DFT results

crystal & method & energy from the start [eV] \\
\hline
Si: silicon with 3 Si and 1 H added, in charge state +1, structure b144ad & DFT (r2SCAN) & 0.07 \\
HfO2: monoclinic HfO2 with 1 Si and 2 H added, and 1 Hf and 1 O removed, in charge state −2, structure 526209 & PBEsol & -1.22 \\